Calculated properties

6-atom Fe cluster on the clean buckled-dimer Si(100)-p(2×2) surface (lowest-lying isomer found, unreacted with the support) was studied in rev-vdW-DF2 (remark: the same calculation in r2SCAN+rVV10 missed its lab check; an atom lies within the surface; the lowest form lies wholly beneath the top layer; a larger cell may hold a lower, longer shape; a cluster reacted with the surface in this method; its magnetic state differs between methods; the flat form isn't level), where its per-atom energy with the bulk metal as zero equals 0.42 eV and its Eb/n relative to isolated gas-phase atoms (positive = bound) equals 4.62 eV.
Within r2SCAN+rVV10, Rh_3 on hydroxylated monoclinic HfO2(-111), terminal OH density 2.3 nm⁻², bridging OH density 2.3 nm⁻² (lowest-lying isomer found, unreacted with the support) (remark: this method missed its lab check; rests on an intact structure that is metastable against reacting with the surface) is found to have a per-atom energy with the bulk metal as zero of 2.54 eV and an Eb/n relative to isolated gas-phase atoms (positive = bound) of 3.25 eV.
Zn_2 adsorbed on C54-phase TiSi2(001), clean surface (energetically lowest form found, including reactive binding to the surface) was studied in RPBE (remark: the same calculation in r2SCAN+rVV10 missed its lab check; it reacts with the surface, and a lower structure may well be missing; the thin slab distorts; the surface is metastable, as it has a lower form), where its per-atom energy with the bulk metal as zero equals 0.33 eV and its Eb/n relative to isolated gas-phase atoms (positive = bound) equals 0.41 eV.
Within r2SCAN+rVV10, Pd_4 cluster on TiN(111) with F at 100% of the next-layer N sites (lowest-lying isomer found, unreacted with the support) (remark: this method missed its lab check; rests on an intact structure that is metastable against reacting with the surface; this method wrongly makes the bulk metal magnetic; an idealized termination) is found to have a per-atom energy with the bulk metal as zero of 2.33 eV.